DFT results

Compound	Space group	Case	Theory	Calculated band gap [eV]
HfSi2GeO8	Cmm2, #35	at 4.5 GPa	DD-r2SCANH	6.06
Sc-Ga-Co compound ScGaCo2	I4/mmm, #139	-	HISS	0.00